| compound | space group | functional | result |
|---|---|---|---|
| Al₂ZnGeAs₄ | I-4 | r²SCAN+rVV10 | magnetization M 0.0 μB/atom |
| CoCuO₂ | P4₂/mmc | r²SCAN+U | rigidity modulus 28 GPa; E 78 GPa |